Calculated properties

r2SCAN on r2SCAN+rVV10 geometries gives intact adsorbed PH3 on bare GaN(10-10) (coverage 1.01 per nm²) an E$_{vac}$(with adsorbate) − E$_{vac}$(without adsorbate) of -0.84 eV. r2SCAN on r2SCAN+rVV10 geometries gives reacted SiH2 (turned into H3OSi (with OH from the slab, on O)) on am-HfO$_2$ with a surface OH concentration of 6.7 per nm² (at a coverage of 0.84/nm²) (remark: one small patch, and a learned potential made the glass; other products may be lower) an E$_{vac}$(with adsorbate) − E$_{vac}$(without adsorbate) of 0.35 eV. r2SCAN on r2SCAN+rVV10 geometries predicts that intact adsorbed BF3 on β-Si$_3$N$_4$(0001) (6.0 OH/nm², 6.0 NH/nm²) (at a coverage of 0.67/nm²) (remark: the surface is metastable, as it has a lower form; a bond of the surface opens) has an E$_{vac}$(with adsorbate) − E$_{vac}$(without adsorbate) of 0.33 eV. r2SCAN on r2SCAN+rVV10 geometries gives reacted hexafluoroacetylacetone (enol) (split into C5HF6O2 (on Zn) and H (on O)) on pristine (10$\bar{1}$0)-oriented slab of wurtzite-phase ZnO (at a coverage of 0.75/nm²) (remark: other products may be lower) an E$_{vac}$(with adsorbate) − E$_{vac}$(without adsorbate) of 0.03 eV.